Task: estimate the r2SCAN+U result for SrLaCoO4 (No. 63).
Answer: cell volume per atom 13 Å³ per atom